Computed values

Ta4CN3 in Fmm2 by r²SCAN => net magnetic moment 0.00 μB per atom
osarsite (OsAsS) in P2_1/c by r²SCAN => net magnetic moment 0.00 μB per atom